Calculated properties

Calculations on Mg2N4NpSc (P2/m, #10) with r2SCAN yield a me* (DOS) of 1.9 m_0, a conduction-band effective DOS at 300 K of 6.4e+19 cm^-3, an energy difference from the first conduction band to the next with the same spin of 0.13 eV, an energy offset to the CBM of the other spin channel of 0.33 eV, a hole eff. mass of 6.1 m_0 and a hole density-of-states effective mass of 5.6 m_0. Calculations on Lu3NbO7 (P-1, #2) with r2SCAN yield a me* (DOS) of 4.0 m_0, a conduction-band effective DOS at 300 K of 2e+20 cm^-3, a CB1–CB2 separation of 0.08 eV, a hole eff. mass of 2.6 m_0, a hole density-of-states effective mass of 3.1 m_0 and a VB effective density of states at 300 K of 1.4e+20 cm^-3. Calculations on FeGaO4Zn (Imma, #74) with r2SCAN+U yield a me* (DOS) of 3.5 m_0, a conduction-band effective DOS at 300 K of 1.6e+20 cm^-3, an energy difference from the first conduction band to the next with the same spin of 0.32 eV, a hole eff. mass of 2.2 m_0, a hole density-of-states effective mass of 7.1 m_0 and a VB effective density of states at 300 K of 4.8e+20 cm^-3. Calculations on ClMnO2Sr (Cmcm, #63) with r2SCAN+U yield a me* (DOS) of 11 m_0, a conduction-band effective DOS at 300 K of 8.6e+20 cm^-3, an energy difference from the first conduction band to the next with the same spin of 0.00 eV, a hole eff. mass of 5.2 m_0, a hole density-of-states effective mass of 15 m_0 and a VB effective density of states at 300 K of 1.4e+21 cm^-3. With r2SCAN+U, we obtain for Ba2ScMoO6 (P42/mnm) a me* (DOS) of 0.93 m_0, a conduction-band effective DOS at 300 K of 2.2e+19 cm^-3, an energy difference from the first conduction band to the next with the same spin of 0.00 eV, an energy offset to the CBM of the other spin channel of 0.53 eV, a hole eff. mass of 2.9 m_0 and a hole density-of-states effective mass of 3.7 m_0. Calculations on InNaS4Sn (I-4, #82) with r2SCAN+rVV10 yield a me* (DOS) of 0.33 m_0, a conduction-band effective DOS at 300 K of 4.7e+18 cm^-3, a CB1–CB2 separation of 1.15 eV, a hole eff. mass of 1.8 m_0, a hole density-of-states effective mass of 2.0 m_0 and a VB effective density of states at 300 K of 7.3e+19 cm^-3. Calculations on ZnGe(PO4)2 (C2/m) with r2SCAN yield a me* (DOS) of 0.45 m_0, a conduction-band effective DOS at 300 K of 7.5e+18 cm^-3, a CB1–CB2 separation of 3.19 eV, a hole eff. mass of 1.7 m_0, a hole density-of-states effective mass of 1.8 m_0 and a VB effective density of states at 300 K of 6.1e+19 cm^-3. With r2SCAN+U, we obtain for spinel zinc iron oxide (Fd-3m, #227) a me* (DOS) of 2.9 m_0, a conduction-band effective DOS at 300 K of 1.2e+20 cm^-3, an energy difference from the first conduction band to the next with the same spin of 0.15 eV, a hole eff. mass of 3.2 m_0, a hole density-of-states effective mass of 5.9 m_0 and a VB effective density of states at 300 K of 3.6e+20 cm^-3. Calculations on Ge2Ir2NbTa (Pm, #6) with r2SCAN yield a me* (DOS) of 0.35 m_0, a conduction-band effective DOS at 300 K of 5.2e+18 cm^-3, a CB1–CB2 separation of 0.06 eV, a hole eff. mass of 0.75 m_0, a hole density-of-states effective mass of 2.2 m_0 and a VB effective density of states at 300 K of 8.1e+19 cm^-3. Calculations on LiSrIrF6 (P312) with r2SCAN yield a me* (DOS) of 16 m_0, a conduction-band effective DOS at 300 K of 1.5e+21 cm^-3, a CB1–CB2 separation of 0.07 eV and an energy offset between the first and second valence bands of 0.00 eV. Calculations on ScIrF6 (R-3) with r2SCAN yield a me* (DOS) of 9.1 m_0, a conduction-band effective DOS at 300 K of 6.9e+20 cm^-3, a CB1–CB2 separation of 0.00 eV, a hole eff. mass of 12 m_0, a hole density-of-states effective mass of 21 m_0 and a VB effective density of states at 300 K of 2.4e+21 cm^-3. With r2SCAN, we obtain for BrCl2Na7O2 (I4/mmm, #139) a me* (DOS) of 0.38 m_0, a conduction-band effective DOS at 300 K of 6e+18 cm^-3, a CB1–CB2 separation of 1.32 eV, a hole eff. mass of 6.0 m_0, a hole density-of-states effective mass of 9.5 m_0 and a VB effective density of states at 300 K of 7.3e+20 cm^-3. With r2SCAN, we obtain for GaH2Rb (Pnma, #62) a me* (DOS) of 0.73 m_0, a conduction-band effective DOS at 300 K of 1.6e+19 cm^-3, a CB1–CB2 separation of 0.00 eV, a hole eff. mass of 0.28 m_0, a hole density-of-states effective mass of 1.2 m_0 and a VB effective density of states at 300 K of 3.4e+19 cm^-3. With r2SCAN+rVV10, we obtain for OPS3Tl3 (P63, #173) a me* (DOS) of 0.64 m_0, a conduction-band effective DOS at 300 K of 1.3e+19 cm^-3, a CB1–CB2 separation of 0.81 eV, a hole eff. mass of 1.6 m_0, a hole density-of-states effective mass of 5.4 m_0 and a VB effective density of states at 300 K of 3.1e+20 cm^-3. Calculations on FK5La4O16Si4 (I-4, #82) with r2SCAN yield a me* (DOS) of 24 m_0, a conduction-band effective DOS at 300 K of 3e+21 cm^-3, a CB1–CB2 separation of 0.03 eV, a hole eff. mass of 11 m_0, a hole density-of-states effective mass of 14 m_0 and a VB effective density of states at 300 K of 1.3e+21 cm^-3. Calculations on O4SbSn (Cmmm, #65) with r2SCAN yield a me* (DOS) of 0.70 m_0, a conduction-band effective DOS at 300 K of 1.5e+19 cm^-3, a CB1–CB2 separation of 1.91 eV, a hole eff. mass of 0.61 m_0, a hole density-of-states effective mass of 2.1 m_0 and a VB effective density of states at 300 K of 7.8e+19 cm^-3. With r2SCAN, we obtain for H2K3NpO6 (Pccn, #56) a me* (DOS) of 48 m_0, a conduction-band effective DOS at 300 K of 8.3e+21 cm^-3, a CB1–CB2 separation of 0.00 eV, a hole eff. mass of 5.1 m_0, a hole density-of-states effective mass of 4.3 m_0 and a VB effective density of states at 300 K of 2.2e+20 cm^-3. With r2SCAN+rVV10, we obtain for Cl6NaNpTl2 (C2/m, #12) a me* (DOS) of 6.4 m_0, a conduction-band effective DOS at 300 K of 4e+20 cm^-3, an energy difference from the first conduction band to the next with the same spin of 0.00 eV, a hole density-of-states effective mass of 16 m_0, a VB effective density of states at 300 K of 1.6e+21 cm^-3 and an energy separation to the next valence band of the same spin of 0.12 eV. Calculations on In2VO5 (Cmcm) with r2SCAN+U yield a me* (DOS) of 5.6 m_0, a conduction-band effective DOS at 300 K of 3.4e+20 cm^-3, an energy difference from the first conduction band to the next with the same spin of 0.00 eV, a hole eff. mass of 13 m_0, a hole density-of-states effective mass of 16 m_0 and a VB effective density of states at 300 K of 1.5e+21 cm^-3. Calculations on C10H6N2O4S (P-1) with r2SCAN+rVV10 yield a me* (DOS) of 4.5 m_0, a conduction-band effective DOS at 300 K of 2.4e+20 cm^-3, a CB1–CB2 separation of 0.00 eV, a hole eff. mass of 3.9 m_0, a hole density-of-states effective mass of 4.1 m_0 and a VB effective density of states at 300 K of 2.1e+20 cm^-3. With r2SCAN, we obtain for NNd3S3 (Pnma, #62) a me* (DOS) of 0.61 m_0, a conduction-band effective DOS at 300 K of 1.2e+19 cm^-3, a CB1–CB2 separation of 0.31 eV, a hole eff. mass of 1.6 m_0, a hole density-of-states effective mass of 1.5 m_0 and a VB effective density of states at 300 K of 4.5e+19 cm^-3. Calculations on Mg3MnN3 (P63/mmc, #194) with r2SCAN yield a me* (DOS) of 5.7 m_0, a conduction-band effective DOS at 300 K of 3.4e+20 cm^-3, an energy difference from the first conduction band to the next with the same spin of 0.31 eV, a hole eff. mass of 0.57 m_0, a hole density-of-states effective mass of 5.4 m_0 and a VB effective density of states at 300 K of 3.1e+20 cm^-3. With r2SCAN, we obtain for TlAc(PO4)2 (R-3) a me* (DOS) of 0.79 m_0, a conduction-band effective DOS at 300 K of 1.8e+19 cm^-3, a CB1–CB2 separation of 4.46 eV, a hole eff. mass of 3.5 m_0, a hole density-of-states effective mass of 12 m_0 and a VB effective density of states at 300 K of 1e+21 cm^-3. Calculations on RbNaAgP (P21/m) with r2SCAN+rVV10 yield a me* (DOS) of 0.40 m_0, a conduction-band effective DOS at 300 K of 6.4e+18 cm^-3, a CB1–CB2 separation of 0.23 eV, a hole eff. mass of 1.4 m_0, a hole density-of-states effective mass of 2.0 m_0 and a VB effective density of states at 300 K of 6.9e+19 cm^-3. With r2SCAN, we obtain for Ba4O6Zr (R-3c, #167) a me* (DOS) of 7.8 m_0, a conduction-band effective DOS at 300 K of 5.5e+20 cm^-3, a CB1–CB2 separation of 0.07 eV, a hole eff. mass of 1.6 m_0, a hole density-of-states effective mass of 1.6 m_0 and a VB effective density of states at 300 K of 5.1e+19 cm^-3. With r2SCAN+rVV10, we obtain for C14H15FN4O4 (P-1, #2) a me* (DOS) of 7.0 m_0, a conduction-band effective DOS at 300 K of 4.6e+20 cm^-3, a CB1–CB2 separation of 0.25 eV, a hole density-of-states effective mass of 14 m_0, a VB effective density of states at 300 K of 1.3e+21 cm^-3 and an energy offset between the first and second valence bands of 0.11 eV. Calculations on AgAuF6Ni (P-31c, #163) with r2SCAN+U yield a me* (DOS) of 15 m_0, a conduction-band effective DOS at 300 K of 1.4e+21 cm^-3, an energy difference from the first conduction band to the next with the same spin of 0.11 eV, a hole eff. mass of 6.9 m_0, a hole density-of-states effective mass of 12 m_0 and a VB effective density of states at 300 K of 1.1e+21 cm^-3. With r2SCAN+U, we obtain for AlVO3 (P-1) a me* (DOS) of 13 m_0, a conduction-band effective DOS at 300 K of 1.1e+21 cm^-3, an energy difference from the first conduction band to the next with the same spin of 0.37 eV, a hole eff. mass of 8.4 m_0, a hole density-of-states effective mass of 12 m_0 and a VB effective density of states at 300 K of 1.1e+21 cm^-3. With r2SCAN+rVV10, we obtain for CdGaSbSe (R3m, #160) a me* (DOS) of 0.064 m_0, a conduction-band effective DOS at 300 K of 4e+17 cm^-3, a CB1–CB2 separation of 0.64 eV, a hole eff. mass of 0.34 m_0, a hole density-of-states effective mass of 0.83 m_0 and a VB effective density of states at 300 K of 1.9e+19 cm^-3. With r2SCAN+rVV10, we obtain for Rb4S8SbY3 (R-3m, #166) a me* (DOS) of 1.1 m_0, a conduction-band effective DOS at 300 K of 2.9e+19 cm^-3, a CB1–CB2 separation of 0.00 eV, a hole eff. mass of 1.2 m_0, a hole density-of-states effective mass of 5.1 m_0 and a VB effective density of states at 300 K of 2.9e+20 cm^-3. With r2SCAN, we obtain for BaMg3O14P4 (P21/c, #14) a me* (DOS) of 0.50 m_0, a conduction-band effective DOS at 300 K of 9e+18 cm^-3, a CB1–CB2 separation of 1.23 eV, a hole eff. mass of 8.0 m_0, a hole density-of-states effective mass of 11 m_0 and a VB effective density of states at 300 K of 9.2e+20 cm^-3. Calculations on C12H11Cl3N3Ru (P-1) with r2SCAN+rVV10 yield a me* (DOS) of 11 m_0, a conduction-band effective DOS at 300 K of 9.5e+20 cm^-3, an energy difference from the first conduction band to the next with the same spin of 0.00 eV, an energy offset to the CBM of the other spin channel of 1.11 eV, a hole eff. mass of 14 m_0 and a hole density-of-states effective mass of 7.0 m_0.